Computed values

According to DFT-r2SCAN, mullite-type Al₄Bi₂O₉ has a vibrational free energy (50 K) of 78 meV/atom, a vibrational free energy (100 K) of 77 meV/atom, a vibrational free energy (200 K) of 70 meV/atom, a vibrational free energy (298 K) of 56 meV/atom, a vibrational free energy (600 K) of -20 meV/atom and a vibrational free energy (1000 K) of -174 meV/atom.
According to r²SCAN + spin-orbit coupling, free carriers (electrons) in ordered Ga₀.₂₅Al₁.₇₅O₃ (No. 148) has a Seebeck coefficient at 300 K (doping 1e+18 per cm³) of -383 μV/K, a Seebeck coefficient at 300 K (doping 1e+19 per cm³) of -194 μV/K and a Seebeck coefficient at 300 K (doping 1e+20 per cm³) of -59 μV/K.
At the r²SCAN + spin-orbit coupling level, free carriers (electrons) in Cs₂Pt (cesium platinide) (No. 194) shows a highest power factor over relaxation time (300 K) of 47 ×10¹⁰ W/(m K² s), a highest power factor over relaxation time (600 K) of 86 ×10¹⁰ W/(m K² s) and a highest power factor over relaxation time (900 K) of 110 ×10¹⁰ W/(m K² s).
At the r²SCAN+U level, magnesiochromite (magnesium chromite) (for T = 300 K) shows a frequency below which heat is carried in 100 nm grains (50%) of 139 cm-1 and a frequency below which heat is carried in 100 nm grains (90%) of 313 cm-1.
At the r²SCAN + spin-orbit coupling level, holes in K3As (P63/mmc) (remark: The undoped crystal's own electrons and holes change the coefficient by 10 μV/K or more up to 10¹⁹ per cm³ at 600 K and up to 10²⁰ at 900 K, and the second set's often at heavier doping and lower temperature too. Those values, of which some even have their sign reversed, hang on the gap, and on giving electrons and holes the same relaxation time. r2SCAN usually makes a gap too narrow. HSE06 gives these bands a gap of 0.71 eV; The holes are so heavy that they may hop rather than move in bands, which the calculation assumes) shows a Seebeck coefficient at 300 K (doping 1e+18 per cm³) of 812 μV/K, a Seebeck coefficient at 300 K (doping 1e+19 per cm³) of 614 μV/K, a Seebeck coefficient at 300 K (doping 1e+20 per cm³) of 416 μV/K and a Seebeck coefficient at 300 K (doping 1e+21 per cm³) of 219 μV/K.
According to r²SCAN+rVV10, EuI2 (P21/c) has a rms displacement along one axis at 298 K (Eu) of 0.137 Å and a rms displacement along one axis at 298 K (I) of 0.148 Å.
At the HSE06 + spin-orbit coupling level, hole transport in ordered Zr₀.₅Ti₀.₅O₂ (No. 1) shows a Seebeck coefficient at 600 K (doping 1e+18 per cm³) of 744 μV/K, a Seebeck coefficient at 600 K (doping 1e+19 per cm³) of 546 μV/K, a Seebeck coefficient at 600 K (doping 1e+20 per cm³) of 350 μV/K and a Seebeck coefficient at 600 K (doping 1e+21 per cm³) of 170 μV/K.
At the DFT-r2SCAN level, Sr₆YRhB₆O₁₈ (No. 148) shows a mean phonon frequency (Sr) of 137 cm-1, a mean phonon frequency (Y) of 184 cm-1, a mean phonon frequency (Rh) of 249 cm-1, a mean phonon frequency (B) of 897 cm-1 and a mean phonon frequency (O) of 476 cm-1.